Calculated properties

Q: What does optB88-vdW give for PdSi [P213]?
A: The density of electronic states g(E) within roughly 0.2 eV on either side of the Fermi level is 0.325 states/eV per atom.

Task: estimate the DFT (r2SCAN) result for a (100) slab of ordered Hf0.5Zr0.5Si (thickness ≈ 11 Å, indices referred to the ordered cell).
Answer: density of electronic states g(E) within roughly 0.2 eV on either side of the Fermi level 0.454 states/eV per atom

Task: estimate the WC result for a (001) slab of Al1 Ti1 W1 [Fmm2] (film 14.0 angstroms in thickness).
Answer: density of electronic states g(E) within roughly 0.2 eV on either side of the Fermi level 1.090 states/eV per atom

Q: What does DFT (r2SCAN) give for a (100) slab of ordered Zr0.5Ti0.5Si (thickness ≈ 8 Å, indices referred to the ordered cell)?
A: The density of electronic states g(E) within roughly 0.2 eV on either side of the Fermi level is 0.505 states/eV per atom.

Task: estimate the DFT (r2SCAN) result for a (001) slab of Cu2 Ni1 [Immm] (film 11.2 angstroms in thickness) (remark: doubtful).
Answer: density of electronic states g(E) within roughly 0.2 eV on either side of the Fermi level 0.609 states/eV per atom

Task: estimate the DFT-PBE result for a (11-20) slab of C1 Si5 (t_film ≈ 7 Å, surface ∥ parent {110}_cubic, outermost Si → Sn).
Answer: density of electronic states g(E) within roughly 0.2 eV on either side of the Fermi level 0.223 states/eV per atom

Q: What does DFT-PBEsol give for a (001) slab of Co1 Cu5 [P2/m] (film 6.2 angstroms in thickness)?
A: The density of electronic states g(E) within roughly 0.2 eV on either side of the Fermi level is 0.830 states/eV per atom, the spin polarization P close to the Fermi level is -54.15 % and the largest single-site spin moment (m_max) is 1.365 Bohr magnetons.

Q: What does DFT (r2SCAN) give for a (010) slab of Pt1 Si2 Ti1 (thickness t ≈ 9 Å (ordered-cell indices), Ge substitution at the outermost Si sites)?
A: The density of electronic states g(E) within roughly 0.2 eV on either side of the Fermi level is 0.523 states/eV per atom.

Q: What does DFT (r2SCAN) give for a (11-20) slab of ordered Zr0.5Ti0.5C [R-3m] (film 8.0 angstroms in thickness)?
A: The density of electronic states g(E) within roughly 0.2 eV on either side of the Fermi level is 0.368 states/eV per atom.

Q: What does DFT-PBEsol give for the (0001) surface of Mn3Ir [P63/mmc] (4.0 Å film) (remark: doubtful)?
A: The density of electronic states g(E) within roughly 0.2 eV on either side of the Fermi level is 1.107 states/eV per atom.

Task: estimate the DFT-PBE result for a (010) slab of iron tetraboride [Pnnm] (film 5.3 angstroms in thickness) (remark: doubtful).
Answer: density of electronic states g(E) within roughly 0.2 eV on either side of the Fermi level 0.472 states/eV per atom

Q: What does DFT-PBEsol give for the (111) surface of LaB6 [Pm-3m] (9.5 Å film)?
A: The density of electronic states g(E) within roughly 0.2 eV on either side of the Fermi level is 0.084 states/eV per atom.

Task: estimate the PBE+D3(BJ) result for Cl2 P2 Ti1 Zr1 [Pmm2].
Answer: density of electronic states g(E) within roughly 0.2 eV on either side of the Fermi level 0.159 states/eV per atom

Q: What does PBE+D3(BJ) give for a sheet of HfSnS2Se2 [C2/m] (1 layer)?
A: The density of electronic states g(E) within roughly 0.2 eV on either side of the Fermi level is 0.156 states/eV per atom.

Task: estimate the DFT-PBEsol result for a (0001) film of Ag (about 10 Å thick, with In for the outermost Ag) (remark: doubtful).
Answer: density of electronic states g(E) within roughly 0.2 eV on either side of the Fermi level 0.380 states/eV per atom

Q: What does WC give for MoSi2-type Hf2Cu?
A: The density of electronic states g(E) within roughly 0.2 eV on either side of the Fermi level is 0.513 states/eV per atom and the average band velocity magnitude at EF is 3.907 10⁵ m/s.